DFT results

A surface Ti atom (bonded to H and 8 Si, and to Si of the adsorbate; 0.1 Å above the adsorbate-free surface's top heavy atom) beside intact adsorbed SiH3(NiPr2) on bare C54-TiSi2(001) (coverage 0.64 per nm²) was studied in r2SCAN ΔSCF on r2SCAN+rVV10 geometries (remark: its lab check passed, but had no case like this; the thin slab distorts; the surface is metastable, as it has a lower form; its calibration, in a metal, may not carry over; a bond of the surface opens), where its Ti 2p3/2 binding energy (referenced to the Fermi level, calibrated to one measured line) equals 453.86 eV.
Within HSE06 ΔSCF on r2SCAN+rVV10 geometries, a Ti atom (in C9H21O3Ti; bonded to 3 O, and to 2 O and Zn of the surface) of the adsorbed product of the step Ti(OiPr)4 → Ti(OiPr)3* + OiPr* on bare w-ZnO(10-10) (coverage 0.75 per nm²) (remark: its lab check passed, but had no case like this; its calibration, in a metal, may not carry over; the product may have lower forms; less sure, as electrons probably drifted into a level that the hole pulls down; less sure for a transition metal in a compound) is found to have a BE(Ti 2p3/2) relative to E_vac of the surface prior to adsorption (single-line experimental calibration) of 463.28 eV.
Within r2SCAN ΔSCF on r2SCAN+rVV10 geometries, a surface Ti atom (bonded to 9 Ti, and to F, O and 2 C of the adsorbate; 0.1 Å above the adsorbate-free surface's top heavy atom) beside reacted hexafluoroacetylacetone (enol) (split into C5HF4O2 (on Ti), 2 × F (on Ti) and H (on Ti)) on adsorbate-free Ti(0001) (coverage 0.84 per nm²) (remark: its lab check passed, but had no case like this; other products may be lower) is found to have a Ti 2p3/2 binding energy (referenced to the Fermi level, calibrated to one measured line) of 454.01 eV, a Ti 2p3/2 BE shift from the substrate signal of 0.29 eV, a Ti 2p3/2 initial-state shift vs. the substrate line of 0.47 eV and a final-state contribution to the Ti 2p3/2 core-level shift relative to the substrate peak of -0.18 eV.
Within r2SCAN ΔSCF on r2SCAN+rVV10 geometries, a surface Ti atom (bonded to 5 N, and to Cl of the adsorbate; level with the adsorbate-free surface's top heavy atom; one of 5 alike) beside the adsorbed product of the step WCl5 → WCl4* + Cl* on pristine TiN(100) (coverage 0.86 per nm²) (remark: its lab check passed, but had no case like this; may be in another magnetic state; its calibration, in a metal, may not carry over; the product may have lower forms) is found to have a Ti 2p3/2 binding energy (referenced to the Fermi level, calibrated to one measured line) of 454.85 eV.
Within LAK ΔSCF on r2SCAN geometries, a Ti atom (bonded to 1 H at 1.74 Å and 6 N at 2.13 to 2.19 Å; bonded to the added H; 2.2 Å into the electrode from the electrode's outer plane) at interstitial H (3.2 Å into the electrode from the electrode's outer plane) in a stack of amorphous SiO2 between TiN(001) electrodes with 1.7 more O per nm² (remark: atoms' shifts narrowly missed their lab check; one small model of the interface) is found to have a Ti 2p3/2 BE (vs. E_F, calibrated to one measured line) of 454.79 eV and a shift in the titanium 2p binding energy from its average in the interior of the electrode in the structure without the defect of -0.18 eV.
A surface Ti atom (bonded to 5 O, and to O of the adsorbate; 0.7 Å below the adsorbate-free surface's top heavy atom; one of 3 alike) beside the adsorbed product of the step Ti(OiPr)4 → Ti(OiPr)3* + OiPr* on clean (101) face of TiO2 in the anatase structure (coverage 0.86 per nm²) was studied in PBEsol ΔSCF on r2SCAN+rVV10 geometries (remark: its lab check passed, but had no case like this; its calibration, in a metal, may not carry over; the product may have lower forms; less sure for a transition metal in a compound), where its BE(Ti 2p3/2) relative to E_vac of the surface prior to adsorption (single-line experimental calibration) equals 462.90 eV.
A Ti atom (in Cl3Ti; bonded to 3 Cl, and to 3 O of the surface) of the adsorbed product of the step O-H* + TiCl4 → O-TiCl3* + HCl on hydroxyl-covered β-Ga2O3(010) slab with 5.8 terminal and 5.8 bridging OH per nm² of surface (coverage 0.73 per nm²) was studied in HSE06 ΔSCF on r2SCAN+rVV10 geometries (remark: its lab check passed, but had no case like this; its calibration, in a metal, may not carry over; the product may have lower forms; less sure, as electrons probably drifted into a level that the hole pulls down; less sure for a transition metal in a compound), where its BE(Ti 2p3/2) relative to E_vac of the surface prior to adsorption (single-line experimental calibration) equals 463.71 eV.